DFT results

Task: estimate the HSE06 + SOC result for GaAs0.375P0.5Sb0.125/Al0.875Ga0.125As0.5625P0.4375 on GaAs(001).
Answer: electron barrier from the first layer into the second -0.330 eV, hole barrier from the first layer into the second 0.611 eV, calculated first layer's gap 1.619 eV and calculated second layer's gap 1.901 eV

Q: What does a dielectric-dependent hybrid + SOC give for the interface of CaZrO3 with SrHfO3 (substrate: CaZrO3(001)) (remark: this method failed a lab check: barrier for electrons)?
A: The electron barrier from the first layer into the second is 0.126 eV.

Q: What does a dielectric-dependent hybrid + SOC give for CaSn0.75Ti0.25O3/K0.5Ag0.5Ta0.75Sb0.25O3 on K0.5Ag0.5Ta0.75Sb0.25O3(001) (remark: this method failed a lab check: barrier for electrons)?
A: The electron barrier from the first layer into the second is -0.941 eV.

Q: What does HSE06 + SOC give for the interface of In0.4375Ga0.5625As0.5Sb0.5 with GaSb (substrate: GaSb(001))?
A: The electron barrier from the first layer into the second is 0.508 eV, the hole barrier from the first layer into the second is -0.214 eV, the calculated first layer's gap is 0.295 eV and the calculated second layer's gap is 0.589 eV.